WC gives a (0001)-oriented film of TaGe2 (about 9 Å thick, with Al for the outermost Ge) a mean density of states in a window of roughly ±0.2 eV centred on EF of 0.624 states/eV per atom.